Calculated properties

- α-cristobalite SiO2(101) surface with 4.9 single silanol groups per nm², band of the O-H stretch of weakly hydrogen-bonded OH bonded to Si (the 3rd highest in wavenumber of 3 such; one mode per cell) at the reacting site after the step O-H* + HfI4 → O-HfI3* + HI, computational cell 1.6 nm² in area: HSE06-D3(BJ) (remark: not checked against measurements; the product may have lower forms) infrared intensity (per cell, field normal to the surface) 130 km/mol